First-principles data

r²SCAN+U predicts that NiCoP2O7 (C2) has a ΔE_hull of 10 meV atom⁻¹ and a crystal density of 4.12 g/cm³.